Calculated properties

1. chalcopyrite-type ZGP, neutral zinc vacancy, vs. pure elements, 32 atoms/cell: DFT-LDA defect formation energy 3.0 eV
2. CsRb3PbCl6 (No. 167): DFT (PBE) (remark: doubtful) hole mass (harmonic mean over directions) 3.229 m_e
3. PbSnSe3 (No. 160), ultrathin sheet, layer number N = 1: rev-vdW-DF2 mean distance to the nearest neighbour 2.792 Å, height between the outermost atoms 7.255 Å, lattice constant a 3.993 Å
4. WMoSe4 (No. 187), substitutional tantalum on the tungsten site, on 1 of 4 sublattice sites: rev-vdW-DF2 substitution energy -0.7 eV
5. CsSrBr3 (Cm): PET-MAD-S 1.6 (machine-learned potential) (remark: doubtful) energy of formation -2.4 eV per atom
6. CoPtGeSi (100) surface (No. 31), d_slab = 5.2 Å: DFT (PBE) work function 4.7 eV
7. Al5P2As3 (100) surface (No. 119), d_slab = 7.9 Å: r²SCAN+rVV10 theoretical smallest direct gap 1.942 eV
8. RhCo (No. 187): DFT (PBEsol) lowest optical phonon at the zone centre (negative if imaginary) 160.4 cm⁻¹
9. InAs (indium(III) arsenide) (No. 205): DFT (PBEsol) (remark: doubtful: it includes the strain energy of another functional's geometry) energy of formation -0.1 eV per atom [observed: InAs (F-43m): formation enthalpy -58.6 kJ/mol (298 K)]
10. delafossite copper gallium oxide (11-20) surface (No. 166), d_slab = 7.4 Å: DFT (r2SCAN) ionization potential 4.7 eV
11. HfTa2C3 (P-3m1): DFT (PBE) lattice constant a 3.203 Å, lattice constant c 7.842 Å, density 13.73 g/cm³, mean distance to the nearest neighbour 2.256 Å, shortest distance between two atoms 2.245 Å
12. Sc2In2GaN5 (No. 160), substitutional sulfur on the nitrogen site (next to 3 In and 3 Sc), on 1 of 20 sublattice sites: DFT (PBEsol) lattice constant a 3.209 Å, lattice constant c 39.23 Å, mean distance from the doped site to its 6 nearest neighbours 2.440 Å, change in volume per atom 2.728 %
13. GaAlN2 (No. 123): PET-MAD-S 1.6 (machine-learned potential) energy of formation -0.8 eV per atom
14. polar orthorhombic hafnia (No. 29): MACE-MPA-0 (machine-learned potential) energy of formation -3.7 eV per atom [observed: HfO2 (phase not stated): formation enthalpy -1110 kJ/mol, or -3.85 eV/atom]
15. Ac4O4BrCl3 (No. 107): DFT (r2SCAN) (remark: doubtful) hole mass (harmonic mean over directions) 1.694 m_e
16. Sc3In2N5 (No. 166), neutral scandium on the indium site, vs. pure elements, 30 atoms/cell: MACE-MPA-0+D3(BJ) (machine-learned potential) defect formation energy -4.8 eV